As substituting for Si at the coincidence interface of Si-terminated CoSi2(111) with two sheets of graphene, one solute atom in 1.10 nm², cells matched 3:7 at the surfaces, in-plane twist 10.9°, graphene strains 0.1% and 0.1% by r2SCAN+rVV10 (remark: not checked against measurements; an idealized interface, with no sites tried inside the graphene) → substitutional-solute segregation energy to the CoSi2 fracture surface from bulk CoSi2 (negative for favorable segregation) -1.40 eV
Cl substituting for Co at the coincidence interface of Si-terminated CoSi2(111) with bcc Ta(110), A = 1.22 nm² per solute, coincidence lattice of 5:8 surface meshes, azimuthal rotation 24.7°, Ta strained by 0.5% and -1.5% by r²SCAN (remark: not checked against measurements; an idealized interface, with no sites tried inside the Ta; the conductor would break within itself first) → free-surface segregation energy from a substitutional site in bulk CoSi2 (negative if bound) (solute on the Ta fracture surface) -5.42 eV
C substituting for Si at the coincidence interface of Si-terminated CoSi2(111) with Ta-terminated WC-type TaN(0001), one solute atom per 0.86 nm², matched at 7:12 surface cells, rotated by 10.9°, TaN strained by -2.2% and -2.2% by r²SCAN (remark: not checked against measurements; an idealized interface, with no sites tried inside the TaN; the conductor would break within itself first) → substitutional-solute segregation energy to the CoSi2 fracture surface from bulk CoSi2 (negative for favorable segregation) -0.85 eV
Cl substituting for Co at the coincidence interface of Si-terminated CoSi2(111) with β-Si3N4(0001), one solute atom per 0.49 nm², matched at 4:1 surface cells, rotated by 0°, Si3N4 strained by -1.2% and -1.2% by r²SCAN (remark: not checked against measurements; an idealized interface, with no sites tried inside the Si3N4; may not be fully relaxed; the fracture surfaces are metastable) → substitutional-solute segregation energy to the CoSi2 fracture surface from bulk CoSi2 (negative for favorable segregation) -3.80 eV
Cl substituting for Co at the coincidence interface of Si-terminated CoSi2(111) with Ti(0001), A = 0.86 nm² per solute, coincidence lattice of 7:12 surface meshes, azimuthal rotation 10.9°, Ti strained by -2.2% and -2.2% by r²SCAN (remark: not checked against measurements; an idealized interface, with no sites tried inside the Ti; the partner has distorted; the fracture surfaces are metastable; a lower, rearranged form isn't counted; the host has moments that may be an artifact; the interface was relaxed in a higher electronic state; the conductor would break within itself first) → free-surface segregation energy from a substitutional site in bulk CoSi2 (negative if bound) (solute on the Ti fracture surface) -5.65 eV